Q: What does r²SCAN give for the Ba-Pd-Zn compound Ba$_2$Pd$_5$Zn$_{12}$ (R$\bar{3}$m)?
A: The DOS at E$_F$ is 0.41 per eV per atom.

Q: What does r²SCAN give for the Cu-Au-Zn compound Cu$_2$Au$_3$Zn$_4$ (Immm)?
A: The DOS at E$_F$ is 0.33 per eV per atom.

Q: What does r²SCAN give for the Mg-Pd-Ag-Al compound MgPdAgAl (F$\bar{4}$3m)?
A: The DOS at E$_F$ is 0.28 per eV per atom.

Q: What does r²SCAN give for the Zr-Ru-Rh compound Zr$_4$Ru$_3$Rh (Pmmm)?
A: The DOS at E$_F$ is 0.51 per eV per atom.